r2SCAN+SOC run on PoCl3F (C2/m) finished: valence spin splitting = 0.00 meV, valence spin splitting coefficient α = 0.00 eV Å, conduction spin splitting = 0.00 meV, conduction spin splitting coefficient α = 0.00 eV Å
r2SCAN+SOC run on BiCuO2 (R-3m) finished: valence spin splitting = 0.00 meV, valence spin splitting coefficient α = 0.00 eV Å, conduction spin splitting = 0.00 meV, conduction spin splitting coefficient α = 0.00 eV Å
r2SCAN+SOC run on La2OSe2 (#36) finished: valence spin splitting = 0.00 meV, valence spin splitting coefficient α = 0.16 eV Å, conduction spin splitting = 0.00 meV
r2SCAN+SOC run on Sr4SnO6 (R-3c) finished: valence spin splitting = 0.00 meV, valence spin splitting coefficient α = 0.00 eV Å, conduction spin splitting = 0.00 meV, conduction spin splitting coefficient α = 0.00 eV Å
r2SCAN+SOC run on NaTl2In3Br6 (#12) finished: valence spin splitting = 0.00 meV, valence spin splitting coefficient α = 0.00 eV Å, conduction spin splitting = 0.00 meV, conduction spin splitting coefficient α = 0.00 eV Å
r2SCAN+SOC run on NaTl3Be2F8 (#164) finished: valence spin splitting = 0.00 meV, valence spin splitting coefficient α = 0.00 eV Å, conduction spin splitting = 0.00 meV, conduction spin splitting coefficient α = 0.00 eV Å
r2SCAN+SOC run on MgPtCl6 (#12) finished: valence spin splitting = 0.00 meV, valence spin splitting coefficient α = 0.00 eV Å, conduction spin splitting = 0.00 meV, conduction spin splitting coefficient α = 0.00 eV Å
r2SCAN+SOC run on Sr2LaBiO6 (R-3) finished: valence spin splitting = 0.00 meV, valence spin splitting coefficient α = 0.00 eV Å, conduction spin splitting = 0.00 meV, conduction spin splitting coefficient α = 0.00 eV Å